Within PBEsol, CdK₄P₂ (R-3m) (under uniaxial strain of -0.8% in the [11-20] direction) is found to have an electron band mass of 0.27 m₀.

Within PBE, a nanosheet of Pb₃SO₆ is found to have an ionization potential of 5.92 eV.

Within LDA, Mo₅Ti₃ (C2/m) is found to have a near-Fermi-level density of states (DOS, window half-width ≈ 0.2 eV) of 0.980 states/eV per atom.

Zr2S3Se (P3m1) was studied in vdW-DF-cx, where its electron band mass equals 0.65 m₀.

GeBiSbSe4 (I-4m2) was studied in LDA (remark: doubtful: it includes the strain energy of another functional's geometry), where its enthalpy of formation equals -0.13 eV atom⁻¹.

Mo₂WNbS₈ (P3m1) was studied in GFN1-xTB (tight binding), where its near-Fermi-level density of states (DOS, window half-width ≈ 0.4 eV) equals 0.235 states/eV per atom, its G_Hill equals 22.62 GPa, its Hill-averaged Young's modulus equals 59.82 GPa, its elastic stiffness constant C11 equals 154.6 GPa, its elastic stiffness constant C12 equals 40.48 GPa and its elastic stiffness constant C13 equals 13.00 GPa.

In experiments on SnAs (Fm-3m), a = 5.716 Å (B1). Within PBE, rock-salt SnAs (Fm-3m) is found to have a mass per unit volume of 6.601 g cm⁻³, an average distance from each atom to its closest neighbor of 2.899 angstrom, a cell parameter a of 5.797 angstrom and an average As-site bond length (6 nearest neighbors) of 2.899 angstrom.

Within PBEsol, CoFeSi₄ (R-3m) ((0001) biaxial strain, ε∥ = +2.4%, ε⊥ = 0) is found to have an average distance from each atom to its closest neighbor of 2.343 angstrom, a shortest Si–X distance (X in the first shell) of 2.342 angstrom and a maximum distance from Si to its first-shell neighbors of 2.354 angstrom.